Computed values

monoclinic BaVAs2O8(100) slab (space group C2/m, monoclinic), 8.2 Å film
functional: vdW-DF2
remark: doubtful: it includes the strain energy of another functional's geometry
surface formation energy: 0.52 J m-2

monoclinic Zn3SSe2(010) slab (space group Cc, monoclinic), 5.9 Å film
functional: Stillinger-Weber (force field)
surface formation energy: 1.04 J m-2